Simulation summary

MgO, point defect Cl_O, N_defect = 1e20 cm^-3, charge state +1, free-carrier scattering omitted; PBEsol (partly with r2SCAN force constants) + T-matrix and Boltzmann transport (remark: the same calculation in r2SCAN missed its lab check on dopants that give free carriers; the defect's scattering is probably a little low); average phonon-defect scattering rate at 2 THz due to force-constant changes only: 0.11 ns⁻¹; average phonon-defect scattering rate at 3 THz due to force-constant changes only: 0.73 ns⁻¹; average phonon-defect scattering rate at 4 THz due to force-constant changes only: 3.0 ns⁻¹; average phonon-defect scattering rate at 6 THz due to force-constant changes only: 31 ns⁻¹; average phonon-defect scattering rate at 8 THz due to force-constant changes only: 160 ns⁻¹; average phonon-defect scattering rate at 12 THz due to force-constant changes only: 200 ns⁻¹
diamond (C), point defect La_C, N_defect = 1e20 cm^-3, charge state +1, free-carrier scattering omitted; r2SCAN + T-matrix and Boltzmann transport (remark: this method missed its lab check on dopants that give free carriers); average phonon-defect scattering rate at 4 THz due to force-constant changes only: 0.33 ns⁻¹; average phonon-defect scattering rate at 6 THz due to force-constant changes only: 1.7 ns⁻¹; average phonon-defect scattering rate at 8 THz due to force-constant changes only: 6.0 ns⁻¹; average phonon-defect scattering rate at 12 THz due to force-constant changes only: 49 ns⁻¹; average phonon-defect scattering rate at 16 THz due to force-constant changes only: 210 ns⁻¹; average phonon-defect scattering rate at 24 THz due to force-constant changes only: 160 ns⁻¹
AlN, vanadium incorporated on the aluminum sublattice, N_defect = 1e20 cm^-3, charge state +2, free-carrier scattering omitted; r2SCAN + T-matrix and Boltzmann transport (remark: this method missed its lab check on dopants that give free carriers; the defect's scattering is probably a little low); average phonon-defect scattering rate at 2 THz due to force-constant changes only: 0.15 ns⁻¹; average phonon-defect scattering rate at 3 THz due to force-constant changes only: 0.72 ns⁻¹; average phonon-defect scattering rate at 4 THz due to force-constant changes only: 2.1 ns⁻¹; average phonon-defect scattering rate at 6 THz due to force-constant changes only: 9.9 ns⁻¹; average phonon-defect scattering rate at 8 THz due to force-constant changes only: 44 ns⁻¹; average phonon-defect scattering rate at 12 THz due to force-constant changes only: 80 ns⁻¹
4H-SiC (space group P63mc), In on Si's site, 4H polytype, hexagonal (h) Si site, charge -1, no free-carrier scattering, 1e20 defects/cm³; r2SCAN + T-matrix and Boltzmann transport (remark: this method missed its lab check on dopants that give free carriers; the defect's scattering is probably a little low); average phonon-defect scattering rate at 2 THz due to force-constant changes only: 0.034 ns⁻¹; average phonon-defect scattering rate at 3 THz due to force-constant changes only: 0.19 ns⁻¹; average phonon-defect scattering rate at 4 THz due to force-constant changes only: 0.78 ns⁻¹; average phonon-defect scattering rate at 6 THz due to force-constant changes only: 11 ns⁻¹; average phonon-defect scattering rate at 8 THz due to force-constant changes only: 90 ns⁻¹; average phonon-defect scattering rate at 12 THz due to force-constant changes only: 41 ns⁻¹
Si, point defect Nb_Si, charge state -1, 2 unpaired electrons, free-carrier scattering neglected, defect concentration 1 × 10²⁰ cm⁻³; HSE06 (partly with r2SCAN force constants) + T-matrix and Boltzmann transport (remark: the same calculation in r2SCAN missed its lab check on dopants that give free carriers; leaves out scattering by the defect's spin or reorientation; from a small supercell, whose images affect the defect strongly); average phonon-defect scattering rate at 1 THz due to force-constant changes only: 0.22 ns⁻¹; average phonon-defect scattering rate at 1.5 THz due to force-constant changes only: 1.2 ns⁻¹; average phonon-defect scattering rate at 2 THz due to force-constant changes only: 4.6 ns⁻¹; average phonon-defect scattering rate at 3 THz due to force-constant changes only: 140 ns⁻¹; average phonon-defect scattering rate at 4 THz due to force-constant changes only: 220 ns⁻¹; average phonon-defect scattering rate at 6 THz due to force-constant changes only: 120 ns⁻¹
InAs, point defect Ti_In, N_defect = 1e20 cm^-3, charge state +1, free-carrier scattering omitted; HSE06 (partly with r2SCAN force constants) + T-matrix and Boltzmann transport (remark: the same calculation in r2SCAN missed its lab check on dopants that give free carriers; the defect's scattering is probably a little low); average phonon-defect scattering rate at 0.5 THz due to force-constant changes only: 0.091 ns⁻¹; average phonon-defect scattering rate at 1 THz due to force-constant changes only: 2.8 ns⁻¹; average phonon-defect scattering rate at 1.5 THz due to force-constant changes only: 21 ns⁻¹; average phonon-defect scattering rate at 2 THz due to force-constant changes only: 52 ns⁻¹
InP, point defect O_P, charge state q = 0, spin S = 1/2, defect density 1×10²⁰ cm⁻³; HSE06 (partly with r2SCAN force constants) + T-matrix and Boltzmann transport (remark: the same calculation in r2SCAN missed its lab check; leaves out scattering by the defect's spin or reorientation); average phonon-defect scattering rate at 0.5 THz due to force-constant changes only: 0.013 ns⁻¹; average phonon-defect scattering rate at 1 THz due to force-constant changes only: 0.33 ns⁻¹; average phonon-defect scattering rate at 1.5 THz due to force-constant changes only: 3.1 ns⁻¹; average phonon-defect scattering rate at 2 THz due to force-constant changes only: 21 ns⁻¹; average phonon-defect scattering rate at 3 THz due to force-constant changes only: 16 ns⁻¹
cassiterite (SnO2), vanadium incorporated on the tin sublattice, N_defect = 1e20 cm^-3, charge state +1, free-carrier scattering omitted; r2SCAN + T-matrix and Boltzmann transport (remark: this method missed its lab check on dopants that give free carriers; the defect's scattering is probably a little low; the change in the bonds probably reaches beyond the atoms calculated); average phonon-defect scattering rate at 1.5 THz due to force-constant changes only: 0.97 ns⁻¹; average phonon-defect scattering rate at 2 THz due to force-constant changes only: 82 ns⁻¹; average phonon-defect scattering rate at 3 THz due to force-constant changes only: 53 ns⁻¹; average phonon-defect scattering rate at 4 THz due to force-constant changes only: 66 ns⁻¹; average phonon-defect scattering rate at 6 THz due to force-constant changes only: 45 ns⁻¹; average phonon-defect scattering rate at 8 THz due to force-constant changes only: 100 ns⁻¹
cubic BAs, point defect P_i, N_defect = 1e20 cm^-3, charge state -1, free-carrier scattering omitted; r2SCAN + T-matrix and Boltzmann transport (remark: this method missed its lab check on dopants that give free carriers); average phonon-defect scattering rate at 1.5 THz due to force-constant changes only: 0.36 ns⁻¹; average phonon-defect scattering rate at 2 THz due to force-constant changes only: 1.3 ns⁻¹; average phonon-defect scattering rate at 3 THz due to force-constant changes only: 16 ns⁻¹; average phonon-defect scattering rate at 4 THz due to force-constant changes only: 93 ns⁻¹; average phonon-defect scattering rate at 6 THz due to force-constant changes only: 73 ns⁻¹; average phonon-defect scattering rate at 8 THz due to force-constant changes only: 76 ns⁻¹
α-Al2O3 (space group R-3c), point defect Mg_i, N_defect = 1e20 cm^-3, charge state +2, free-carrier scattering omitted; HSE06 (partly with r2SCAN force constants) + T-matrix and Boltzmann transport (remark: the same calculation in r2SCAN missed its lab check on dopants that give free carriers; the defect's scattering is probably a little low); average phonon-defect scattering rate at 2 THz due to force-constant changes only: 0.73 ns⁻¹; average phonon-defect scattering rate at 3 THz due to force-constant changes only: 3.8 ns⁻¹; average phonon-defect scattering rate at 4 THz due to force-constant changes only: 13 ns⁻¹; average phonon-defect scattering rate at 6 THz due to force-constant changes only: 110 ns⁻¹; average phonon-defect scattering rate at 8 THz due to force-constant changes only: 180 ns⁻¹; average phonon-defect scattering rate at 12 THz due to force-constant changes only: 190 ns⁻¹
bixbyite In2O3 (space group Ia-3), N on O's site, charge +3, 2 unpaired electrons, N relaxed off the site, no free-carrier scattering, 1e20 defects/cm³; r2SCAN + T-matrix and Boltzmann transport (remark: this method missed its lab check on dopants that give free carriers; the defect's scattering is probably a little low; leaves out scattering by the defect's spin or reorientation; rough, as an atom is too loosely held to be harmonic); average phonon-defect scattering rate at 0.5 THz due to force-constant changes only: 0.63 ns⁻¹; average phonon-defect scattering rate at 1 THz due to force-constant changes only: 19 ns⁻¹; average phonon-defect scattering rate at 1.5 THz due to force-constant changes only: 140 ns⁻¹; average phonon-defect scattering rate at 2 THz due to force-constant changes only: 76 ns⁻¹; average phonon-defect scattering rate at 3 THz due to force-constant changes only: 110 ns⁻¹; average phonon-defect scattering rate at 4 THz due to force-constant changes only: 110 ns⁻¹
α-Ga2O3 (space group R-3c), point defect Ta_Ga, N_defect = 1e20 cm^-3, charge state +2, free-carrier scattering omitted; HSE06 (partly with r2SCAN force constants) + T-matrix and Boltzmann transport (remark: the same calculation in r2SCAN missed its lab check on dopants that give free carriers; the defect's scattering is probably a little low); average phonon-defect scattering rate at 1.5 THz due to force-constant changes only: 1.4 ns⁻¹; average phonon-defect scattering rate at 2 THz due to force-constant changes only: 5.7 ns⁻¹; average phonon-defect scattering rate at 3 THz due to force-constant changes only: 60 ns⁻¹; average phonon-defect scattering rate at 4 THz due to force-constant changes only: 85 ns⁻¹; average phonon-defect scattering rate at 6 THz due to force-constant changes only: 69 ns⁻¹; average phonon-defect scattering rate at 8 THz due to force-constant changes only: 130 ns⁻¹
ZnO, point defect Au_Zn, off-centre Au configuration, q = -1, n_def = 1 × 10^20 cm^-3, phonon–electron scattering omitted; HSE06 (partly with r2SCAN force constants) + T-matrix and Boltzmann transport (remark: the same calculation in r2SCAN missed its lab check on dopants that give free carriers; the defect's scattering is probably a little low; the longest shear waves are probably too slow); average phonon-defect scattering rate at 0.5 THz due to force-constant changes only: 0.042 ns⁻¹; average phonon-defect scattering rate at 1 THz due to force-constant changes only: 0.60 ns⁻¹
wurtzite GaN (space group P63mc), As on N's site, charge +1, 1 unpaired electron, no free-carrier scattering, 1e20 defects/cm³; HSE06 (partly with r2SCAN force constants) + T-matrix and Boltzmann transport (remark: the same calculation in r2SCAN missed its lab check on dopants that give free carriers; the defect's scattering is probably a little low; leaves out scattering by the defect's spin or reorientation; rough, as its electronic state depends on the k-points); average phonon-defect scattering rate at 1 THz due to force-constant changes only: 0.61 ns⁻¹; average phonon-defect scattering rate at 1.5 THz due to force-constant changes only: 3.7 ns⁻¹; average phonon-defect scattering rate at 2 THz due to force-constant changes only: 15 ns⁻¹; average phonon-defect scattering rate at 3 THz due to force-constant changes only: 95 ns⁻¹; average phonon-defect scattering rate at 4 THz due to force-constant changes only: 150 ns⁻¹; average phonon-defect scattering rate at 6 THz due to force-constant changes only: 80 ns⁻¹
wurtzite BeO (space group P6_3mc), point defect Cl_O, N_defect = 1e20 cm^-3, charge state +1, free-carrier scattering omitted; HSE06 (partly with r2SCAN force constants) + T-matrix and Boltzmann transport (remark: the same calculation in r2SCAN missed its lab check on dopants that give free carriers; the defect's scattering is probably a little low); average phonon-defect scattering rate at 3 THz due to force-constant changes only: 0.16 ns⁻¹; average phonon-defect scattering rate at 4 THz due to force-constant changes only: 0.55 ns⁻¹; average phonon-defect scattering rate at 6 THz due to force-constant changes only: 3.5 ns⁻¹; average phonon-defect scattering rate at 8 THz due to force-constant changes only: 22 ns⁻¹; average phonon-defect scattering rate at 12 THz due to force-constant changes only: 62 ns⁻¹; average phonon-defect scattering rate at 16 THz due to force-constant changes only: 63 ns⁻¹
zinc-blende BP (space group F-43m), As on P's site, neutral, 1e20 defects/cm³; PBEsol (partly with r2SCAN force constants) + T-matrix and Boltzmann transport (remark: the same calculation in r2SCAN missed its lab check); average phonon-defect scattering rate at 1.5 THz due to force-constant changes only: 0.00049 ns⁻¹; average phonon-defect scattering rate at 2 THz due to force-constant changes only: 0.0016 ns⁻¹; average phonon-defect scattering rate at 3 THz due to force-constant changes only: 0.0095 ns⁻¹; average phonon-defect scattering rate at 4 THz due to force-constant changes only: 0.042 ns⁻¹; average phonon-defect scattering rate at 6 THz due to force-constant changes only: 0.71 ns⁻¹; average phonon-defect scattering rate at 8 THz due to force-constant changes only: 3.8 ns⁻¹